Calculated properties

Q: What does HISS+SOC give for orthorhombic HfZrPd2Ge2 (Pmn2_1)?
A: The mixing energy relative to ZrPdGe and HfPdGe in the Pnma structure is -0.482 meV per atom.